{"compound": "Sr9Te2Se", "space_group": "C2/m", "system": "on the lattice of Ba9Te2Se", "method": "DFT (PBEsol)", "DOS within ~0.4 eV of EF [states/eV per atom]": 1.015}
{"compound": "ordered ZrSi0.25Ge1.75", "space_group": "Cm", "method": "PET-MAD-S 1.6 (machine-learned potential)", "volume [Å³ per atom]": 18.2}
{"compound": "Hf2ZrSe2Te4", "space_group": "P3m1", "system": "+0.8% uniaxial strain along [11-20]", "method": "DFT-LDA", "DOS within ~0.2 eV of EF [states/eV per atom]": 0.235}
{"compound": "Li3YSc2S3Te3", "space_group": "P31m", "system": "+1.6% biaxial strain in the (10-10) plane, other dimensions held", "method": "PET-OMAD-S (machine-learned potential)", "energy relative to the unstrained structure [meV per atom]": 3.587, "average in-plane normal stress (+ tensile, − compressive) [GPa]": 1.462}
{"compound": "TaAu", "space_group": "Cmme", "system": "at 5 GPa", "method": "DFT (PBEsol)", "remark": "without LO-TO splitting", "highest Γ-point phonon frequency [cm^-1]": 194}
{"compound": "RbLiSO4", "space_group": "F-43m", "method": "vdW-DF2", "G_Hill [GPa]": 18.36, "Young's modulus E in the Hill approximation [GPa]": 48.16, "elastic stiffness c11 [GPa]": 56.87, "elastic stiffness c12 [GPa]": 35.46, "elastic stiffness c44 [GPa]": 26.35}
{"compound": "MoRu4Co", "space_group": "R3", "method": "DFT (PBEsol)", "elastic stiffness c33 [GPa]": 588.9, "elastic stiffness c44 [GPa]": 161.4, "Poisson's ratio from the Hill-averaged bulk and shear moduli": 0.280, "longitudinal acoustic velocity (polycrystalline average) [km s⁻¹]": 6.787, "transverse elastic wave velocity in the polycrystal [km s⁻¹]": 3.752, "θD from elastic constants [K]": 527.5}
{"compound": "TiNb intermetallic", "space_group": "Fd-3m", "method": "BEEF-vdW", "DOS within ~0.2 eV of EF [states/eV per atom]": 2.041, "average band velocity magnitude at EF [10⁵ m/s]": 3.186}
{"compound": "cuprite Cu2O", "method": "DFT (r2SCAN)", "wavenumber of the lowest-lying optical phonon at the Brillouin zone centre (negative if imaginary) [cm^-1]": 72.07}
{"compound": "c-BN", "system": "+3.6% uniaxial strain along [001]", "experimental value": "unstrained BN (cubic, F-43m): band gap 6.0 eV (uncertainty 0.5 eV, X-ray emission spectra)", "method": "HISS", "computed energy gap [eV]": 6.26}
{"compound": "yttrium zirconium nitride YZrN2", "space_group": "P4/mmm", "method": "DFT (r2SCAN)", "ΔEf [eV atom⁻¹]": -1.93}
{"compound": "HfZrSe2Te2", "space_group": "P-3m1", "system": "-0.5% biaxial strain in the (0001) plane", "method": "HSE06+D3(BJ)", "volume [Å³ per atom]": 25.5}